DFT results

Formula & Space group & Theory & Result \\
\hline
GaHf$_3$C & Cmcm, No. 63 & r2SCAN & field gradient Vzz (Ga) 7.73 ×10²¹ V/m²; field gradient's asymmetry (Ga) 0.58; quadrupole coupling size (Ga) 32.0 MHz; highest NQR line (Ga) 16.9 MHz; field gradient Vzz (C) -0.16 ×10²¹ V/m²; field gradient's asymmetry (C) 0.40 \\
InMnBr$_3$ & Pnma, No. 62 & r2SCAN+U+rVV10 & field gradient Vzz (Mn) 0.99 ×10²¹ V/m²; field gradient's asymmetry (Mn) 0.88; quadrupole coupling size (Mn) 7.91 MHz; highest NQR line (Mn) 2.13 MHz; field gradient Vzz (In) -2.35 ×10²¹ V/m²; field gradient's asymmetry (In) 0.30 \\
PtRhZr$_2$ & Amm2, No. 38 & r2SCAN & field gradient Vzz (Rh) 6.50 ×10²¹ V/m²; field gradient's asymmetry (Rh) 0.40 \\
AlAg$_2$Zr$_2$ & Cmmm, No. 65 & r2SCAN & field gradient Vzz (Zr) 0.94 ×10²¹ V/m²; field gradient's asymmetry (Zr) 0.91; quadrupole coupling size (Zr) 3.99 MHz; highest NQR line (Zr) 1.07 MHz; field gradient Vzz (Ag) 1.43 ×10²¹ V/m²; field gradient's asymmetry (Ag) 0.78 \\
lead squarate (PbC$_4$O$_4$) & I4$_1$/amd, No. 141 & r2SCAN & field gradient Vzz (Pb) -7.66 ×10²¹ V/m²; field gradient's asymmetry (Pb) 0.00; field gradient Vzz (O) -11.0 ×10²¹ V/m²; field gradient's asymmetry (O) 0.80; quadrupole coupling size (O) 6.82 MHz; highest NQR line (O) 1.86 MHz \\
C$_{12}$H$_{32}$Se$_2$Si$_4$ & P-1, No. 2 & r2SCAN+rVV10 & field gradient Vzz (Se) -61.4 ×10²¹ V/m²; field gradient's asymmetry (Se) 0.52 \\
NpY$_3$Rb$_4$S$_8$ & R-3m, No. 166 & r2SCAN+rVV10 & field gradient Vzz (Y) 2.34 ×10²¹ V/m²; field gradient's asymmetry (Y) 0.13 \\
ZnAgCaF$_6$ & P4$_2$nm, No. 102 & r2SCAN & field gradient Vzz (Ag) 25.3 ×10²¹ V/m²; field gradient's asymmetry (Ag) 0.21; field gradient Vzz (Ca) 2.91 ×10²¹ V/m²; field gradient's asymmetry (Ca) 0.99; quadrupole coupling size (Ca) 2.87 MHz; highest NQR line (Ca) 0.550 MHz \\
CaSrB$_2$O$_5$ & Pbca, No. 61 & r2SCAN & field gradient Vzz (Sr) -6.49 ×10²¹ V/m²; field gradient's asymmetry (Sr) 0.96; quadrupole coupling size (Sr) 47.8 MHz; highest NQR line (Sr) 7.34 MHz; field gradient Vzz (Ca) 1.33 ×10²¹ V/m²; field gradient's asymmetry (Ca) 0.58 \\
Y10PtAl3 & P63/mmc & r2SCAN & field gradient Vzz (Al) -1.46 ×10²¹ V/m²; field gradient's asymmetry (Al) 0.79; quadrupole coupling size (Al) 5.19 MHz; highest NQR line (Al) 1.42 MHz \\
KCuTiSe2S & P21/m & r2SCAN & field gradient Vzz (S) -2.25 ×10²¹ V/m²; field gradient's asymmetry (S) 0.24; quadrupole coupling size (S) 3.77 MHz; highest NQR line (S) 1.90 MHz \\
GaTl$_2$RbF$_6$ & P2$_1$/c, No. 14 & r2SCAN & field gradient Vzz (Ga) 1.17 ×10²¹ V/m²; field gradient's asymmetry (Ga) 0.83; quadrupole coupling size (Ga) 4.84 MHz; highest NQR line (Ga) 2.68 MHz \\